Calculated properties

Task: estimate the result of a mean-field microkinetic model on rev-vdW-DF2 (worse than guessing on published processes) for thermal ALD of NiSi on Ni/Si-terminated NiSi(010) (axes b < a < c) from Ni(tmeda)Cl2, then SiHCl3, then H2 (doses: 10 Pa for 2 s then 100 Pa for 10 s then 100 Pa for 10 s, with 5 s purges, tmeda: tetramethylethylenediamine) (remark: this model missed its lab check; growth from the precursor alone may be false; the model has no sink for the precursor's carbon, so any that stays limits growth; some by-products' volatility is assumed; saturation is unsure, as dense layers rebuild the surface; no growth of NiSi; that may be false, as this functional puts deposition too far uphill).
Answer: net Ni GPC at 100 °C 0.018 atoms/nm² and net Si GPC at 100 °C 0.0062 atoms/nm²

Task: estimate the result of a mean-field microkinetic model on optB88-vdW//rev-vdW-DF2 (worse than guessing on published processes) for thermal ALD of Ni on Ni(111) from Ni(dmap)2, then chd (doses: 10 Pa for 2 s then 100 Pa for 10 s, with 5 s purges, chd: 1,3-cyclohexadiene, dmap: 1-dimethylamino-2-propoxide) (remark: this model missed its lab check; the model has no sink for the precursor's carbon, so any that stays limits growth; unlimited, CVD-like growth from an endless supply of gas, with solid C favoured).
Answer: net Ni GPC at 400 °C 10 atoms/nm²